Calculated properties

According to GGA-PBE, HfSnSe4 (Imma) has an average volume per atom of 27.5 Å^3/atom.
According to r2SCAN+rVV10, monoclinic PdSeS (#14) (uniaxial strain ε = +0.5% along [001]) has an average volume per atom of 20.6 Å^3/atom.
At the MACE-MPA-0 (machine-learned potential) level, CuAu-ordered Ga2AsSb (P-4m2) (+1.2% biaxial strain in the (001) plane) shows an average volume per atom of 27.0 Å^3/atom.
According to GGA-PBE, tetragonal ZnLiAl (#99) has an average volume per atom of 17.3 Å^3/atom.
According to MACE-MPA-0 (machine-learned potential), rhombohedral Mg2HfGeO6 (#146) has an average volume per atom of 10.9 Å^3/atom.
According to PBE+D3(BJ), SbTaBi2I2 (P-6m2) has an average volume per atom of 28.4 Å^3/atom.
At the GGA-PBEsol level, CrMn2Ni3P3 (Amm2) shows an average volume per atom of 11.0 Å^3/atom.
According to SCAN, trigonal Hf5NbN6 (#164) has an average volume per atom of 11.2 Å^3/atom.